{"compound": "GdRhP", "space_group": "I41md", "method": "r²SCAN", "net moment [μB/atom]": 2.4}
{"compound": "Co₆PdFe₂", "space_group": "C2/m", "method": "HSE06", "net moment [μB/atom]": 2.0}